Calculations on V2AgCu [P4mm] with PBEsol yield a K0 of 164 GPa.
Calculations on ZrHf3Al2C2 [P3m1] with PBEsol yield a K0 of 140 GPa.
With SevenNet-l3i5 (machine-learned potential), we obtain for TlNbO4 [P2/c] a K0 of 125 GPa.
With PBEsol, we obtain for KTlSr2Br6 [R3] a K0 of 19 GPa.